{"compound": "BN", "space_group": "F-43m", "system": "complex of a hydrogen interstitial and a missing nitrogen atom, charge +1, spin 1/2, about C3v symmetry, nucleus: B with 4 N at 1.56 Å, 3.12 Å from the atom with the most spin, mean of 3 alike", "method": "DD-PBE0 on HSE06 geometries", "isotropic ¹¹B hyperfine coupling constant [MHz]": 5.65, "¹¹B anisotropic hyperfine constant b (A∥ = a + 2b) [MHz]": 0.69, "CQ(¹¹B) [MHz]": 0.20, "net spin within the atom's Voronoi cell [electrons]": 0.005}
{"compound": "H2O2/F⁻ oxidation of the Si-Si bond in the silicon cluster model Si(SiH3)2F-SiH3, in water", "system": "extra explicit H2O: 3, etchant: 1 M and preassociated, oxidation: multistep", "method": "ωB97M-V/C-PCM//B3LYP-D4", "remark": "this method missed its lab check", "G_rel of the reactant complex (RC) at 25 °C, with the infinitely separated reactants set to zero [kJ mol⁻¹]": 4.7, "G_rel of the Si–O bond-forming, H-transfer transition state TS1 (25 °C, zero at separated reactants) [kJ mol⁻¹]": 20.0, "ΔGIM relative to the sum of the isolated reactants (adduct intermediate, T = 25 °C) [kJ mol⁻¹]": 16.4, "Gibbs energy at 25 °C of the 2nd TS (forming bond Si–O, breaking bonds Si–Si and O–O, 2 hydrogen transfers) minus that of the separated reactants [kJ mol⁻¹]": 49.0, "Gibbs free energy of the product complex relative to the separated reactants at 25 °C [kJ mol⁻¹]": -528.5}
{"compound": "a single Ir adatom at an A step (with a square microfacet) of Os(0001)", "method": "PBEsol", "remark": "the same calculation in r2SCAN+rVV10 missed its lab check on metal adatoms", "adatom binding energy at the foot of the step, relative to the free atom (negative if bound) [eV]": -8.652}
{"compound": "hydrogen-free a-SiOC containing 9 at.% carbon (Si42C10O64 cell)", "system": "reaction Si-C + CH3OH → Si-OCH3 + H-C of one molecule with one Si-C bond, avg. over 3 typical bond sites", "method": "PBE0-D3(BJ) on r²SCAN+rVV10 geometries", "remark": "barely checked against measurements; the glass is a bond-switching model; probably about 0.2 eV too low, to judge by coupled cluster on molecules; at some sites it includes the molecule's move from another atom, where it may react more easily", "activation energy Ea from the lowest-energy pre-reaction state at the bond [eV]": 3.43}
{"compound": "clean (100) surface of germanium with p(2×2) ordering of buckled dimers", "system": "I atom (bonded to Ge of the surface; one of 2 alike) of reacted SiI4 (split into I2Si (on Ge) and 2 × I (on Ge)), surface coverage 0.78 nm⁻²", "method": "HSE06 ΔSCF on r²SCAN+rVV10 geometries", "remark": "not checked against measurements; other products may be lower", "I 3d5/2 core-level shift (CLS) from the line of I bound to Si in gas-phase SiI4 [eV]": -2.70}
{"compound": "oxidative addition (OA) saddle point of the gas-phase reaction PtCl2(CO) + HF → PtHCl2F(CO)", "system": "along the singlet reaction coordinate", "method": "ωB97X-D3(BJ)", "abs(ν_imag) [cm⁻¹]": 1085, "Hirshfeld fragment charge (first reactant) [e]": 0.10}
{"compound": "amorphous In-Ga-Zn oxide (In:Ga:Zn = 3:1:1)", "system": "O atom (bonded to 3 In and 1 Ga; 3.11 Å from the defect) at an O vacancy holding two H (charge +2; as one H on metal and a hydroxyl; the missing O was bonded to 4 In; nearest metals In at 2.1 Å, In at 2.5 Å, In at 2.6 Å, In at 3.1 Å and In at 3.7 Å)", "method": "HSE06 on r²SCAN geometries", "remark": "such values missed their lab check; a learned potential made the glass", "electric quadrupole coupling constant C_Q of the O-17 nucleus [MHz]": -2.31}
{"compound": "the reactant complex of the gas-phase ligand exchange TaCp(CO)4 + Al(CH3)3 → Ta(CH3)(CO)4 + Al(CH3)2Cp", "system": "singlet", "method": "ωB97M-V//ωB97X-D3(BJ)", "remark": "not checked against measurements", "H_rel (298 K, separated reactants as zero) [kJ mol⁻¹]": -35.6}
{"compound": "MgO", "system": "cadmium substituting for magnesium, M_tot = 1 μ_B at q = +1, M_tot = 0 μ_B at q = 0", "method": "r²SCAN", "remark": "one charge would lose its carrier to a band; this method missed its lab check", "trap level Et − Ev (+/0) [eV]": -0.05, "trap depth Ec − Et (+/0) [eV]": 5.74}
{"compound": "HfZrO4", "space_group": "Pc", "system": "complex of a missing oxygen atom and silicon substituting for hafnium, polar orthorhombic phase, Hf and Zr in alternate (001) planes, charge -1, spin 1/2, on the O site with 2 Hf and 1 Zr at a mean 2.11 Å, about C1 symmetry, nucleus: Si with 2 O at 1.72 to 1.73 Å, part of the defect and with the most spin", "method": "DD-PBE0 on HSE06 geometries", "net spin within the atom's Voronoi cell [electrons]": 0.463}
{"compound": "a-In-Ga-O (cation ratio In:Ga = 1:5)", "system": "Ga atom (neighbours O at 1.78, 1.83, 1.87 and 1.88 Å; nearest metal Ga at 2.98 Å; 7.32 Å from the defect) at an O vacancy holding one H (charge 0; as H on metal; the missing O was bonded to 3 Ga; nearest metals Ga at 1.9 Å, Ga at 1.9 Å, Ga at 2.5 Å, Ga at 3.3 Å and Ga at 3.5 Å)", "method": "r²SCAN", "remark": "a learned potential made the glass; this form is never the stable one in HSE06", "Ns↑ − Ns↓ in the atom's PAW sphere [electrons]": 0.003, "p contribution to the atom's net spin in its projector augmented-wave (PAW) sphere [electrons]": 0.004, "d spin density integrated over the atom's PAW sphere [electrons]": 0.001}
{"compound": "low quartz (SiO2)", "system": "complex of a potassium interstitial and boron substituting for silicon, charge 0, atom: O with 1 B at 1.50 Å, 1 Si at 1.60 Å and 1 K at 2.47 Å, 1.5 Å from the defect", "method": "HSE06 ΔSCF on r²SCAN geometries", "remark": "such values missed their lab check", "O 1s BE shift vs. pristine crystal [eV]": -1.08}
{"compound": "reaction H2* → 2 H* on Al-terminated Al3Ta(110) precovered with 8.6 CH3 per nm²", "system": "slab area 1.4 × 10⁻¹⁴ cm² per cell", "method": "r²SCAN+rVV10//rev-vdW-DF2", "remark": "the same calculation in rev-vdW-DF2 missed its lab check on clean surfaces' barriers; the layer has a lower arrangement that the search missed; the saddle is mainly another motion than the bond's breaking", "reaction barrier measured from the adsorbed reactant [eV]": 0.70, "ETS relative to the gas-phase reactant [eV]": 0.65}
{"compound": "a-InGaZnO4 surface at a coverage of 6.9 OH/nm²", "system": "band of the O-H stretch of OH bonded to Ga (one mode per cell) at the reacting site before the step O-H* + O-ZnEt* → (O)2Zn* + C2H6 (earlier: ZnEt2 binds at O-H and loses Et as C2H6), computational cell 1.2 nm² in area", "method": "rev-vdW-DF2", "remark": "such values missed their lab check in r2SCAN+rVV10; one small patch, and a learned potential made the glass", "ν̃_harm [cm⁻¹]": 3671}
{"compound": "Mg atom occupying an Ta site in amorphous Ta40W35Si25", "system": "site average", "method": "PBEsol on r²SCAN geometries", "remark": "not checked against measurements; a learned potential made the glass; only 1 site gave a value; sites were chosen for an easy hop of the host's atom", "binding energy to a neighboring Ta vacancy (positive = attractive) [eV]": 0.30, "vacancy-mediated migration barrier into an adjacent Ta vacancy [eV]": 0.16, "difference in vacancy-mediated diffusion activation energy from Ta self-diffusion, taken as barrier difference less vacancy binding energy [eV]": -1.48}
{"compound": "Si", "space_group": "Fd-3m", "system": "Ga on an interstitial site at the Shockley partial with a 30° angle between Burgers vector and dislocation line, Burgers vector 1/6⟨112⟩, line along ⟨110⟩, glide plane (111), core structure: glide set, with its core atoms paired along the line, one defect per 15.4 Å of line", "method": "r²SCAN", "nearest-neighbor distance of Ga at the dislocation core, charge state +1 [Å]": 2.64, "q_Löwdin(Ga) at the dislocation core, defect charge q = +1 [e]": 0.09, "core-centre distance of the minimum-energy site, charge +1 [Å]": 0.5, "ΔV/V (Voronoi) of its most favorable site in the clean core (q = +1) [%]": 5.3}
{"compound": "a shorted capacitor of polar (Pca21) Hf0.5Zr0.5O2 (111) between Ir(111) electrodes", "system": "6 cation planes thick, ordered alloy, fcc Ir strained to fit the film, abrupt single-domain model, polarization counted from cubic fluorite, with 1/2 O removed for each outermost cation at its top interface, polarized toward the top interface", "method": "PBEsol on r²SCAN+rVV10 geometries", "remark": "not checked against measurements", "change in electron barrier height at the top interface relative to the stoichiometric interface [eV]": -0.28}
{"compound": "bare monoclinic WO3(001)", "system": "ordered monolayer of the carboxylic acid C12H22O2 (R-COOH → RCOO* + H*, R = undec-10-enyl, H* on a surface anion)", "method": "r²SCAN+rVV10 on rev-vdW-DF2 geometries", "remark": "not checked against measurements; a small difference, which magnifies errors; at one density or more, protons moved, so the layer isn't quite the equation's product", "incremental reaction energy per added molecule (1.84 → 3.69 nm⁻², negative if exothermic) [eV]": -2.2}
{"compound": "C", "space_group": "Fd-3m", "system": "Al on C's site next to N on C's site, in its lowest form at each charge", "method": "HSE06", "hydrostatic strain-induced shift in formation energy for charge state q = -1 at ΔV/V = -1.5%, with EF at the valence band maximum [meV]": 501, "hydrostatic strain-induced shift in formation energy for charge state q = -1 at ΔV/V = +1.5%, with EF at the valence band maximum [meV]": -493, "change in defect formation energy at -2% biaxial strain in the (001) plane, most favorable orientation, charge state -1, Fermi level at the VBM [meV]": 755, "change in defect formation energy at +2% biaxial strain in the (001) plane, most favorable orientation, charge state -1, Fermi level at the VBM [meV]": -1547, "E_form(ε = -1%) − E_form(ε = 0), uniaxial σ ∥ [110], q = -1, EF = EV, lowest-energy orientation [meV]": 165, "E_form(ε = +1%) − E_form(ε = 0), uniaxial σ ∥ [110], q = -1, EF = EV, lowest-energy orientation [meV]": -465}
{"compound": "4H-SiC", "system": "silver substituting for silicon, 4H polytype, charge -1, spin 1, on the hexagonal site of Si, about C3v symmetry, nucleus: Si with 4 C at 1.83 to 1.89 Å, 1.83 Å from the atom with the most spin, mean of 3 alike", "method": "HSE06", "remark": "the isotropic part lacks core polarization", "smallest-magnitude principal value of the ²⁹Si hyperfine tensor [MHz]": 9.77, "middle principal silicon-29 HFC value by magnitude [MHz]": 9.87, "²⁹Si principal hyperfine coupling constant of largest magnitude [MHz]": 10.4}
{"compound": "interstitial H in amorphous In-Ga-Zn oxide (In:Ga:Zn = 10:1:1)", "system": "177-atom sample no. 7, Fermi level at the conduction band minimum, against ½H2", "method": "HSE06", "remark": "a learned potential made the glass; the activation energy is too high, to judge by measurements", "combined formation (lowest) and long-range migration energy, E_f + Eb, in the +1 charge state [eV]": -0.33}
{"compound": "amorphous Si3N4 with 4.3 F and 4.3 NH per nm²", "system": "etch step (*N)2(*NH)SiF + HF(g) + H2O(g) → (*N)(*NH)SiF2 + *NH + H2O(g) (HF breaking the Si-N back bond (to *N), with H2O as the proton's relay), at the Si that starts bonded to F at 1.59, N at 1.69, N at 1.80 and N at 1.84 Å, whose 1.80 Å bond breaks, 1.16 nm² cell", "method": "r²SCAN+rVV10", "remark": "not checked against measurements; a ligand bridges two atoms, which the equation doesn't show; its edge-sharing tetrahedra may be unusually reactive; one patch of a glass that a learned potential made; one site of one small amorphous model; the surface is metastable, as it has a lower form", "energy of the separated products relative to the separated reactants [eV]": -0.38}
{"compound": "diffusion of the interstitial H along the coincidence interface of Si-terminated CoSi2(111) with two sheets of graphene", "system": "lattice-matched at 3:7 surface cells with a 10.9° twist, mismatch strain of 0.1% and 0.1% taken up by graphene", "method": "RPBE+D4", "remark": "the same calculation in r2SCAN missed its lab check; an idealized interface", "[-101] migration barrier [eV]": 0.70, "[1-21] migration barrier [eV]": 0.70, "minimum migration barrier over directions, relative to the bulk value [eV]": 0.36, "migration barrier in the easiest direction minus the bulk's, plus the segregation energy [eV]": -0.89}
{"compound": "the reaction MoOCl3* → MoCl3* + O* on Mo(110) precovered with 10.7 CO per nm²", "system": "1.12 nm² cell", "method": "rev-vdW-DF2", "remark": "the saddle has no imaginary mode on a rigid slab; an earlier saddle may be higher", "Mo–O distance in the transition state, breaking bond [Å]": 3.02, "Q_ads^TS (Bader, net) [e]": -1.07, "E_ZPE(TS) − E_ZPE(IS) [eV]": 0.00}